Calculated properties

Au2In2Sb (P3m1) / PET-OMAD-S (machine-learned potential) / enthalpy of formation 0.0 eV/atom
Sn2GeSe3 (C2/m), C2/m order / PET-MAD-S 1.6 (machine-learned potential) / enthalpy of formation -0.3 eV/atom
LaInHgTe3 (Cmcm) / WC / enthalpy of formation -0.8 eV/atom
ordered GeS0.375Se0.5Te0.125 (P4/mmm) / PET-OMat-S (machine-learned potential) / enthalpy of formation -0.2 eV/atom
CoV2Si2 (P4/mbm) / SevenNet-0 (machine-learned potential) / enthalpy of formation -0.5 eV/atom
TaCu2Al (P6_3/mmc) / PET-OMat-S (machine-learned potential) / enthalpy of formation 0.0 eV/atom
Pb5MgSeTe5 (P3m1) / PET-OMAD-S (machine-learned potential) / enthalpy of formation -0.5 eV/atom
Tl2CdTe2 (P2_1/m) / r2SCAN meta-GGA / enthalpy of formation -0.3 eV/atom
TiSiO4 (F-43m) / HSE06 hybrid DFT / enthalpy of formation -3.0 eV/atom
Sc4Ga2O (I4/mmm) / DFT (PBEsol) / enthalpy of formation -1.3 eV/atom
PdNi3GeSi3 (R3) / r2SCAN meta-GGA / enthalpy of formation -0.2 eV/atom
ordered Sn0.5Ge0.125Si0.375 (Amm2) / MACE-MPA-0 (machine-learned potential) / enthalpy of formation 0.1 eV/atom
GaVO4 (Cmcm) / DFT (PBEsol) / enthalpy of formation -2.2 eV/atom
PdPt4Ni3 (I4/mmm) / r2SCAN meta-GGA / enthalpy of formation -0.1 eV/atom
Au2CdGeSe2Te2 (Fmm2) / HSE06 hybrid DFT (remark: doubtful: it includes the strain energy of another functional's geometry) / enthalpy of formation -0.2 eV/atom
BaRhIrSn2 (I-4m2) / HSE06 hybrid DFT / enthalpy of formation -0.6 eV/atom
NbWRu2Rh2 (Imm2) / DFT-LDA (remark: doubtful: it includes the strain energy of another functional's geometry) / enthalpy of formation 0.1 eV/atom
CaIn2O4 (I4/mmm) / r2SCAN meta-GGA / enthalpy of formation -2.1 eV/atom
LaHfSbO6 (P312) / MACE-MPA-0 (machine-learned potential) / enthalpy of formation -2.9 eV/atom
ordered RuSi0.5Ge0.5 (P2_1) / r2SCAN meta-GGA / enthalpy of formation -0.4 eV/atom
Pb2Cd3Se3Te2 (R3m) / WC (remark: doubtful: it includes the strain energy of another functional's geometry) / enthalpy of formation -0.3 eV/atom
Ti2CoRuSi2 (R3m) / OFR2 / enthalpy of formation -0.4 eV/atom
Pd2CuSn4 (R-3m) / GAM / enthalpy of formation -0.2 eV/atom
Ga3B3N4As2 (Amm2) / rev-vdW-DF2 / enthalpy of formation 0.0 eV/atom
Na3MoO4 (I-42m) / DFT-LDA (remark: doubtful: it includes the strain energy of another functional's geometry) / enthalpy of formation -2.1 eV/atom
MgMnCl6 (P312) / DFT (PBEsol) / enthalpy of formation -1.2 eV/atom
Co2PdSi2 (P4/mbm) / AM05 (remark: doubtful: it includes the strain energy of another functional's geometry) / enthalpy of formation -0.7 eV/atom
Mn6Te5S (R32) / SevenNet-0 (machine-learned potential) (remark: not the ground state) / enthalpy of formation -0.2 eV/atom
AlAsO4 (C2) / HSE06 hybrid DFT / enthalpy of formation -1.9 eV/atom [experimental value: AlAsO4 (P3121): formation enthalpy = -1431.1 kJ/mol (298.15 K)]
LiVC2O6 (R-3) / DFT (PBEsol) / enthalpy of formation -1.8 eV/atom
Ag2TlInS4 (I-4) / PET-OMat-S (machine-learned potential) / enthalpy of formation -0.3 eV/atom
La6In2SnGe (F222) / HSE06 hybrid DFT / enthalpy of formation -0.7 eV/atom